Within DFT-r2SCAN, antimony at the Σ13 (510)[001] symmetric tilt boundary of body-centered cubic Mo (substituting for Mo 1.6 Å from the boundary plane, one solute atom per 0.76 nm²) (remark: this method missed its lab check) is found to have a ΔE_seg (bulk Mo substitutional reference, negative = exothermic segregation) of -0.37 eV.

Sulfur in an interstitial position (S_{i}) in orthorhombic TiSi2 [Fddd] (another low site, S takes a site of Si and pushes that atom out, S next to 5 Ti and 6 Si, host Si displaced off the lattice sites, 0.04 Å from the nearest ideal Si site) was studied in r²SCAN+rVV10 on rescaled r²SCAN geometries (remark: not checked against measurements; the lowest interstitial has a host atom off its site, which may take a high barrier to reach), where its energy relative to the most stable r2SCAN site (S with 5 Ti and 4 Si neighbors, host Si displaced off the lattice sites) excluding zero-point energy equals 0.08 eV.

Within LAK on r²SCAN geometries, an O atom (bonded to 1 Ga and 3 Zn; 3.99 Å from the defect) at an O vacancy (charge 0; the missing O was bonded to 1 In and 2 Ga; nearest metals Ga at 1.8 Å, In at 1.8 Å, Ga at 2.8 Å, Ga at 3.3 Å and Zn at 3.3 Å) in amorphous In-Ga-Zn oxide (In:Ga:Zn = 1:3:2) (remark: such values missed their lab check; a learned potential made the glass) is found to have a ¹⁷O quadrupolar coupling constant C_Q of 2.90 MHz.

Within r²SCAN+rVV10, the reaction Si-N + H2 → Si-H + H-N of one molecule with one Si-N bond in amorphous Hf2Si2O5N2 (at one 1.69 Å bond picked as typical, with the attacked Si bonded to 2 O and 2 N, and the leaving N to 3 Si at angles of 120° and 151° to the bond) (remark: this method missed its lab check on reaction energies; a learned potential made the glass; other bonds change too; the search is unsure in glasses with a metal; the attacked bond doesn't fully break) is found to have a ΔG_r (T = 25 °C, p_i = 1 bar for every gas) of 2.09 eV, a ΔG_r (T = 400 °C, p_i = 1 bar for every gas) of 2.61 eV and a ΔG_r (T = 900 °C, p_i = 1 bar for every gas) of 3.32 eV.

Within rev-vdW-DF2//r²SCAN+rVV10, the etch reaction MgCl2(s) + dmpe(g) → MgCl2(dmpe)(g) (dmpe = 1,2-bis(dimethylphosphino)ethane) of bulk MgCl2 [R-3m] (remark: only r2SCAN+rVV10 has a lab check's verdict) is found to have an overall ΔE per removed atom of 0.75 eV.

Within DFT-r2SCAN, rhombohedral (R3m) InGaZnO4 in which 4% of the Ga is replaced by Ge ([Ge] = 4.9×10²⁰ cm⁻³) (crystal with Ga and Zn in separate layers, periodic array of neutral dopants, at the undoped r2SCAN lattice) (remark: not checked against measurements) is found to have a mean linear strain ε_lin if the fixed-cell constraint were released of 0.063 %, a lattice strain parallel to c on releasing the cell constraint of -0.012 %, a lattice strain ε_⊥c for an unconstrained cell of 0.100 %, a dopant lattice expansion coefficient β = (Δa/a)/N of 1.28 Å^3 and a calculated strain-only band gap change ΔE_g on doping of -0.005 eV.

Within rev-vdW-DF2, the band of the symmetric C-H stretch of CH3 bonded to C (3 modes per cell) at the reacting site before the step O-H* + O-SiH2(NHtBu)* → (O)2SiH2* + tBuNH2 (earlier: SiH2(NHtBu)2 binds at O-H and loses NHtBu as tBuNH2) on amorphous InGaZnO4 surface carrying 6.9 × 10¹⁴ OH/cm² (1.2 nm² cell) (remark: not checked against measurements; one small patch, and a learned potential made the glass) is found to have an IR intensity per cell with the field normal to the surface of 9.2 km/mol.

An O atom (bonded to 2 In and 1 Ga at 1.79 to 2.17 Å) in amorphous In-Ga-O with In:Ga = 1:1 (defect-free, quenched sample 6) was studied in r²SCAN with semicore states (remark: such values missed their lab check; a learned potential made the glass), where its ¹⁷O quadrupolar coupling constant C_Q equals 5.35 MHz.

Within optB88-vdW//rev-vdW-DF2, CH2CCH(ads) on (Al,Rh)-terminated RhAl(110) with Al(CH3)(ads) already present at 5.9 nm⁻² (1.01 nm² cell) (remark: the same calculation in rev-vdW-DF2 missed its lab check on clean surfaces; an adsorbed state may be short-lived) is found to have a reaction energy of formation from gaseous CH4 and gaseous H2 of 5.16 eV and a change in adsorption energy relative to the clean surface (positive = weaker binding) of 1.79 eV.

Within DFT-r2SCAN, one Cl atom captured by the Nb monovacancy in tetragonal NbAl3 [I4/mmm] (Cl next to 8 Al) is found to have an energy quantum of the softest of the three localised chlorine vibrations with the host held fixed of 26 meV, an energy quantum of the second-highest of the three localised chlorine vibrations with the host held fixed of 26 meV and a highest vibrational mode energy ħω of Cl (host atoms fixed) of 32 meV.

3.0×10²¹ cm⁻³ S-doped SiC (polytype 4H, P63mc, C-site dopant fraction 6.25%) (periodic array of neutral dopants, site beside 4 Si (hexagonal), at the undoped r2SCAN lattice, site symmetry 3m, no spin-orbit coupling) was studied in LAK on r²SCAN geometries (remark: not checked against measurements; the structure may be peculiar to so small a cell; another form is close in energy, and other methods may prefer it; one dopant per cell can't show mixed charge states), where its number of free charge carriers in the host bands per impurity atom equals 0.00.

ZnSe (space group F-43m) doped with As to 1.4×10²¹ cm⁻³ (6.25% substitution of Se) (periodic array of neutral dopants, at the undoped r2SCAN lattice, no spin-orbit coupling) was studied in HSE06 on r²SCAN geometries (remark: not checked against measurements), where its M_rms·V_cell for dopant scattering of holes (q = 0.78 Å⁻¹, states 0.21 eV from E_v) equals 150 eV Å³.

Within r²SCAN+rVV10//rev-vdW-DF2, the reaction chd* → cyclo[CH2CHCHCHCHCH]* + H* on Ru(0001) precovered with 1.3 dmbd per nm² (1.59 nm² cell, chd: 1,3-cyclohexadiene, dmbd: 2,3-dimethylbutadiene) (remark: the same calculation in rev-vdW-DF2 missed its lab check on clean surfaces' barriers) is found to have an activation energy from the adsorbed reactant of 0.01 eV.

Tungsten in an interstitial position (W_{i}) in wurtzite GaN (charge +2, spin 1, about Cs symmetry, nucleus: W with 4 N at 1.96 to 2.54 Å and 1 Ga at 2.38 Å, part of the defect and with the most spin) was studied in DFT-HSE06 (remark: transition-metal guests' couplings missed their lab check; much of the isotropic part may be the PAW potential's error; the PAW potential made test molecules' isotropic parts too large; the orbital term is left out, and may be large; the isotropic part lacks core polarization; in a test radical the isotropic part was over 25% off the all-electron value), where its tungsten-183 principal hyperfine parameter of least magnitude equals 116 MHz, its principal ¹⁸³W hyperfine coupling constant (second largest in magnitude) equals 134 MHz and its A(¹⁸³W) principal value (largest in magnitude) equals 167 MHz.

F on O's site next to Zr on Si's site in alpha-quartz SiO2 [P3221] (charge 0, spin 1/2, about C1 symmetry, nucleus: O with 1 Si at 1.60 Å and 1 Zr at 1.93 Å, 1.93 Å from the atom with the most spin) was studied in PBEsol on HSE06 geometries (remark: this charge is never the stable one), where its isotropic hyperfine parameter a for ¹⁷O equals 2.82 MHz, its A_dip(¹⁷O) (A∥ = A_iso + 2A_dip) equals -1.05 MHz, its quadrupolar coupling constant χ of oxygen-17 equals -2.11 MHz and its Voronoi spin population of the atom equals 0.020 electrons.

Within DFT-r2SCAN, an unsupported (0001) film with a thickness of 1.28 nm, made of hexagonal WC [P-6m2] (9 atomic layers, both faces W-terminated, with 6.8 Cl atoms/nm² adsorbed in an ordered layer on the top face) is found to have an adsorbate height h_Cl measured from the film's topmost atom of 1.78 Å and a minimum distance between adsorbed Cl and its nearest W neighbor of 2.48 Å.

HF adsorbed on Rh(100) was studied in rev-vdW-DF2, where its intra-adsorbate F–H bond length equals 0.95 Å.

Within r²SCAN on HSE06 geometries, F on O's site next to Hf on Y's site in cubic Y2O3 [Ia-3] (charge -2, spin 1, on the Y site with 6 O at a mean 2.28 Å, about C1 symmetry, nucleus: Hf with 5 O at 2.09 to 2.24 Å, part of the defect, 3.72 Å from the atom with the most spin) (remark: hardly checked against measurements for such a metal; the isotropic part lacks core polarization) is found to have a Hf-177 isotropic HFCC of -17.2 MHz and a dipolar ¹⁷⁷Hf hyperfine coupling constant T (A∥ = a_iso + 2T) of 3.81 MHz.

Within DFT-HSE06, an O vacancy near the interface of orthorhombic HfO2(100) on amorphous Al2O3 (2.1 Å into the orthorhombic HfO2 from interface 2, at a site bonded to 3 Hf) (remark: one site in one model; this method missed its lab check) is found to have an isotropic part of the 177Hf hyperfine tensor at the atom with the largest spin, charge state -1 of -30.7 MHz.

Within DFT-HSE06, germanium replacing indium paired with carbon replacing oxygen (GeIn–CO) in cubic In2O3 (in its lowest form at each charge) (remark: an unsure charge correction; not checked against measurements) is found to have a charge-state +3 relaxation volume, Fermi level pinned to the valence band edge of 10.4 Å^3 and a relaxation volume for q = +3, E_F at the CBM of 28.3 Å^3.

Within r²SCAN ΔSCF on HSE06 geometries, an added In atom (bonded to 5 O at 2.02 to 2.22 Å; 0.6 Å into the amorphous HfO2 from the interface) at In on Hf's site (charge +1; 0.6 Å into the amorphous HfO2 from the interface) in a stack of amorphous HfO2 on amorphous InGaZn4O7 (remark: atoms' shifts narrowly missed their lab check; one small model of the interface; includes a wider rearrangement of the stack; includes this model's interface dipole) is found to have a core-level shift (CLS) of In 3d from its mean binding energy inside the pristine (defect-free) amorphous InGaZn4O7 of -0.21 eV.

SiH3Cl* scission to SiH3* + Cl* over Ni-terminated δ-phase Ni2Si (100) (lattice axes b < a < c) carrying 5.7 preadsorbed CO per nm² (1.05 nm² cell) was studied in optB88-vdW//rev-vdW-DF2 (remark: the same calculation in rev-vdW-DF2 missed its lab check on clean surfaces' barriers; the layer rearranges into a higher form than its reference, and a lower one may exist; the barrier may be too high, as the path starts above the reactants' lowest state; no saddle was found on the path), where its E_max(proposed path) − E(separately adsorbed products) equals 0.84 eV.

Within HSE06 on r²SCAN geometries, BaTiO3 [P4mm] (tetragonal perovskite structure, in tension along [111], other stresses relaxed) (remark: the same calculation in r2SCAN missed its lab check; in r2SCAN the structure is unstable, or nearly so, even before it's strained; the structure may change to another form before the highest stress; earlier instabilities weren't tested) is found to have an ideal tensile strength (ITS) estimate at the critical strain from r2SCAN of 11.2 GPa.

Within RPBE on r²SCAN geometries, vacancy-mediated migration of beryllium in trigonal Ni2Al3 [P-3m1] (on Ni's site, paired with a vacancy of Ni) (remark: the same calculation in r2SCAN missed its lab check; the whole cell distorts, so it may depend on the cell's size; an upper bound) is found to have an activation energy for diffusion with a frozen-in vacancy concentration of 2.29 eV.